Computed values

V6CrMo3Al2 [I4mm] / r2SCAN-L (remark: doubtful: it includes the strain energy of another functional's geometry) / energy of mixing from V3Cr2Al and V3Mo2Al in the P4/mmm structure: 15.84 meV/atom